When a neutral Te atom on Si's site in hydrogen-passivated silicon (001) 2×1 surface at −3.0% strain parallel to the surface (2.22 nm² cell) is calculated with r²SCAN+rVV10 (remark: this method missed its lab check), the segregation energy from the ninth atomic layer to the top atomic layer (negative if favourable) is -0.84 eV, the segregation energy from the ninth atomic layer to the second atomic layer (negative if favourable) is -0.27 eV, the segregation energy from the ninth atomic layer to the third atomic layer (between the dimer rows) (negative if favourable) is 0.13 eV, the segregation energy from the ninth atomic layer to the fourth atomic layer (between the dimer rows) (negative if favourable) is -0.02 eV, the segregation energy from the ninth atomic layer to the fourth atomic layer (under a dimer row) (negative if favourable) is 0.23 eV and the segregation energy from the ninth atomic layer to the sixth atomic layer (negative if favourable) is 0.03 eV. When Mg on Sc's site in cubic Sc2O3 (Ia-3) (on the Sc site with 6 O neighbours at a mean 2.12 Å, net spin 1 μB at charge 0 and 0 μB at charge -1, in a metastable form at charge -1) is calculated with DD-r²SCAN (remark: the same atoms are lower as another defect; such values missed their lab check), the effective phonon energy (charge 0, along the 0/-1 configuration coordinate) is 42 meV, the relaxation energy (charge -1, from the geometry of charge 0) is 1.47 eV, the Huang Rhys factor (charge -1, from the geometry of charge 0) is 29, the effective phonon energy (charge -1, along the 0/-1 configuration coordinate) is 47 meV and the emission width at 0 K (electron capture at charge 0) is 0.65 eV.